{"compound": "(11-20) Bi₂GaIn surface", "space_group": "R-3m", "system": "6.4 Å thick film", "method": "DFT (PBE)", "average nearest-neighbor distance ⟨d_NN⟩ [Å]": 2.934, "z_max − z_min of the slab's atomic positions [Å]": 4.832, "shortest interatomic distance [Å]": 2.885}